Computed values

Calculations on monoclinic LaCuS<sub>2</sub> (P2<sub>1</sub>/c) with DFT (r2SCAN) yield a calculated bandgap of 1.53 eV.

Calculations on a random substitutional alloy of Sn<sub>x</sub>Si<sub>1−x</sub>Se<sub>2</sub> (x = 0.879) (P-3m1) with hybrid DFT (HSE06) yield a calculated bandgap of 1.19 eV.

Calculations on body-centered cubic niobium with DFT (r2SCAN) yield a calculated bandgap of 0.00 eV. Measurements on Nb (Im-3m) find a band gap of 0 eV (a metal, no gap).

With hybrid DFT (HSE06), we obtain for a random substitutional alloy of Sr<sub>4</sub>Hf<sub>0.286</sub>Ti<sub>2.714</sub>O<sub>10</sub> (I4/mmm) a calculated bandgap of 3.41 eV.